Simulation summary

crystal; symmetry; method; remark; result
BaPdSn; P6_3/mmc; MACE-MPA-0 (machine-learned potential); -; "second-order elastic constant C44 14.24 GPa; Hill-averaged Poisson ratio 0.420"
LaZnSi; I-4m2; MACE-MPA-0 (machine-learned potential); -; "second-order elastic constant C44 54.62 GPa; Hill-averaged Poisson ratio 0.206; longitudinal wave velocity of the polycrystalline aggregate 4.893 km s⁻¹; transverse elastic wave velocity in the polycrystal 2.977 km s⁻¹; Θ_D (elastic) 347.1 K"
Hf2WAl3; R-3m; SevenNet-l3i5 (machine-learned potential); -; "second-order elastic constant C44 58.29 GPa; Hill-averaged Poisson ratio 0.294; longitudinal wave velocity of the polycrystalline aggregate 4.287 km s⁻¹; transverse elastic wave velocity in the polycrystal 2.317 km s⁻¹; Θ_D (elastic) 296.4 K"
InAlO3; R3c; PET-OMAD-S (machine-learned potential); -; "second-order elastic constant C44 88.87 GPa; Hill-averaged Poisson ratio 0.269; longitudinal wave velocity of the polycrystalline aggregate 6.979 km s⁻¹; transverse elastic wave velocity in the polycrystal 3.924 km s⁻¹; Θ_D (elastic) 599.1 K"
InNiSn; P42/mmc; PET-OMat-S (machine-learned potential); -; "second-order elastic constant C44 12.58 GPa; Hill-averaged Poisson ratio 0.371; longitudinal wave velocity of the polycrystalline aggregate 3.621 km s⁻¹; transverse elastic wave velocity in the polycrystal 1.640 km s⁻¹; Θ_D (elastic) 201.1 K"
TiCu2Sb; P4/mmm; PET-OMAD-S (machine-learned potential); -; "second-order elastic constant C44 60.75 GPa; Hill-averaged Poisson ratio 0.292; longitudinal wave velocity of the polycrystalline aggregate 4.916 km s⁻¹; transverse elastic wave velocity in the polycrystal 2.667 km s⁻¹; Θ_D (elastic) 359.6 K"
MgAl2GeN4; I-42m; PET-OMat-S (machine-learned potential); -; "second-order elastic constant C44 151.5 GPa; Hill-averaged Poisson ratio 0.251; longitudinal wave velocity of the polycrystalline aggregate 8.960 km s⁻¹; transverse elastic wave velocity in the polycrystal 5.165 km s⁻¹; Θ_D (elastic) 760.4 K"
BiSbSSe2; P3m1; PET-OMAD-S+D3(BJ) (machine-learned potential); -; "second-order elastic constant C44 18.53 GPa; Hill-averaged Poisson ratio 0.321"
ZrGeO4; I-4m2; rigid-ion Morse (force field); doubtful: it relaxed to a cell whose proportions differ from the given one's by over 8%; "second-order elastic constant C44 60.74 GPa; Hill-averaged Poisson ratio 0.331; longitudinal wave velocity of the polycrystalline aggregate 7.997 km s⁻¹; transverse elastic wave velocity in the polycrystal 4.020 km s⁻¹; Θ_D (elastic) 581.1 K"
Y2Rh3Al; R-3m; PET-OMat-S (machine-learned potential); -; "second-order elastic constant C44 28.63 GPa; Hill-averaged Poisson ratio 0.320; longitudinal wave velocity of the polycrystalline aggregate 4.904 km s⁻¹; transverse elastic wave velocity in the polycrystal 2.521 km s⁻¹; Θ_D (elastic) 320.3 K"
ordered InP0.8Sb0.2; R3m; PET-OMat-S (machine-learned potential); -; "second-order elastic constant C44 23.35 GPa; Hill-averaged Poisson ratio 0.281; empirical Vickers hardness estimate 3.937 GPa; longitudinal wave velocity of the polycrystalline aggregate 4.219 km s⁻¹; transverse elastic wave velocity in the polycrystal 2.327 km s⁻¹; Θ_D (elastic) 253.4 K"
Ta4Nb3; P6/mmm; HSE; -; "second-order elastic constant C44 43.50 GPa; highest phonon frequency at q = 0 for the cell used in the calculation 322.8 1/cm; Hill-averaged Poisson ratio 0.384; longitudinal wave velocity of the polycrystalline aggregate 4.484 km s⁻¹; transverse elastic wave velocity in the polycrystal 1.943 km s⁻¹; Θ_D (elastic) 247.6 K"